Simulation summary

1. FeCoPt2B4 (Pm): vdW-DF-cx near-Fermi-level density of states (DOS, window half-width ≈ 0.4 eV) 0.307 states/eV per atom
2. TaSnS2 (P6_3/mmc, No. 194): WC near-Fermi-level density of states (DOS, window half-width ≈ 0.4 eV) 0.295 states/eV per atom
3. WSiC2 (P6_3mc, No. 186): DFT (LDA) near-Fermi-level density of states (DOS, window half-width ≈ 0.4 eV) 0.381 states/eV per atom
4. LaYCF (R-3m, No. 166), 2/2 superlattice: optB88-vdW near-Fermi-level density of states (DOS, window half-width ≈ 0.4 eV) 0.340 states/eV per atom
5. tulameenite (FePt2Cu): PW91 (remark: not the ground state) near-Fermi-level density of states (DOS, window half-width ≈ 0.4 eV) 0.697 states/eV per atom, electron spin polarization in an energy window around E_F -54.09 %, largest atomic spin magnetic moment 3.265 μ_B
6. HfZrW2C2 (P3m1), 1 + 1 superlattice: DFT-PBEsol near-Fermi-level density of states (DOS, window half-width ≈ 0.4 eV) 0.515 states/eV per atom
7. V4Ga2PN (P-3m1), 1 + 1 superlattice: DFT (LDA) near-Fermi-level density of states (DOS, window half-width ≈ 0.4 eV) 0.839 states/eV per atom
8. C15 HfFe2 (Fd-3m, No. 227): DFT-PBE (remark: doubtful) near-Fermi-level density of states (DOS, window half-width ≈ 0.4 eV) 0.808 states/eV per atom
9. ordered Ru2ZnSn0.5Ge0.5 (P4/mmm, No. 123), 1/1 superlattice: MS2 near-Fermi-level density of states (DOS, window half-width ≈ 0.4 eV) 0.906 states/eV per atom
10. PdPb4 (Ccce): DFT-PBE near-Fermi-level density of states (DOS, window half-width ≈ 0.4 eV) 0.530 states/eV per atom
11. TiAl (P-3m1), 2 + 2 superlattice: DFT-PBEsol near-Fermi-level density of states (DOS, window half-width ≈ 0.4 eV) 0.785 states/eV per atom, direction-averaged Drude plasma frequency 4.382 eV, in-plane Drude plasma frequency 5.043 eV, Drude ħω_p (c-axis component) 2.597 eV, orientation-averaged ρλ product 10.98 10⁻¹⁶ Ω m², product of resistivity and electron mean free path in the ab plane 8.375 10⁻¹⁶ Ω m²
12. In2B2N2SbAs (R3m, No. 160), 1/1 superlattice: DFT-r2SCAN near-Fermi-level density of states (DOS, window half-width ≈ 0.4 eV) 0.069 states/eV per atom
13. Mg3Sb2P4 (P-43m, No. 215): vdW-DF-cx near-Fermi-level density of states (DOS, window half-width ≈ 0.4 eV) 0.249 states/eV per atom
14. ordered Hf0.5Zr0.5STe0.5Se0.5 (P3m1, No. 156), 2/2 superlattice: optB88-vdW near-Fermi-level density of states (DOS, window half-width ≈ 0.4 eV) 0.172 states/eV per atom
15. Li2F (P-3m1, No. 164): PW91 near-Fermi-level density of states (DOS, window half-width ≈ 0.4 eV) 0.133 states/eV per atom
16. ordered TiTa0.5Nb0.5Mo2 (P2_1/m, No. 11), 2/2 superlattice: LDA+SOC near-Fermi-level density of states (DOS, window half-width ≈ 0.4 eV) 1.038 states/eV per atom